## Sr3SnAt2 (Immm)
r2SCAN results
r2SCAN gap without the coupling: 0.32 eV

## BaRh<sub>3</sub>As<sub>2</sub> (C2/m, no. 12)
r2SCAN results
interband ε2 (3 eV): 9.9
interband ε2 (5 eV): 6.1

## W<sub>3</sub>Mo (Immm, no. 71)
r2SCAN results
states at Fermi level with spin-orbit coupling: 0.38 per eV per atom

## VFeGa (I4mm, no. 107)
r2SCAN results
volume: 12.9 Å³/atom

## BaCu<sub>2</sub>SbAs (P4/nmm, no. 129)
r2SCAN results
resistivity times mean free path along worst axis: 56.5 ×10⁻¹⁶ Ω m²

## CaLaMnRuO<sub>6</sub> (Pc, no. 7)
r2SCAN+U shifted to the HSE06 gap results
refractive index at 589 nm (along b): 1.74
refractive index at 589 nm (at 61° from a): 1.82
refractive index at 589 nm (at 26° from c): 1.86

## YRhCu (Cmcm, no. 63)
r2SCAN results
interband ε2 (0.5 eV): 33
interband ε2 (0.75 eV): 29
interband ε2 (1 eV): 27
interband ε2 (1.25 eV): 24
interband ε2 (1.5 eV): 21
interband ε2 (2 eV): 18

## La<sub>2</sub>ScRh<sub>4</sub>Ga<sub>3</sub> (P-4m2, no. 115)
r2SCAN results
quadrupole coupling size (Sc): 12.3 MHz
highest NQR line (Sc): 2.64 MHz

## Fe4Pt5Ag (P4/mmm)
r2SCAN results
absorption of a small sphere in water (400 to 700 nm): 13 μm²/μm³
absorption of a small sphere in water (700 to 1350 nm): 5.2 μm²/μm³

## K<sub>2</sub>Li<sub>2</sub>PdO<sub>4</sub> (C2/m, no. 12)
r2SCAN results
distance to the next valence band: 0.00 eV

## Sr<sub>6</sub>Mn<sub>2</sub>RuO<sub>12</sub> (C2/m, no. 12)
r2SCAN+U results
site moments (Mn): 3.04 μB
site moments (Ru): -1.46 μB

## ThI2Cl2 (C2/m, #12)
r2SCAN+rVV10 results
electron mass (at 14° from a): 4.7 m_e
electron mass (along b): 6.9 m_e
electron mass (at 14° from the normal to the ab plane): 8.8 m_e

## AcPdSb (P63/mmc)
r2SCAN+rVV10 results
interband ε2 (3 eV): 11
interband ε2 (5 eV): 8.3

## SrMnNpO<sub>5</sub> (P-1, no. 2)
r2SCAN+U results
calculated band gap: 1.23 eV

## RhAl<sub>4</sub> (C2/c, no. 15)
r2SCAN results
formation energy: -0.50 eV/atom

## Ti<sub>4</sub>Ir<sub>2</sub>Pd<sub>3</sub> (C2/m, no. 12)
r2SCAN results
elastic constant (C46): 0.0 GPa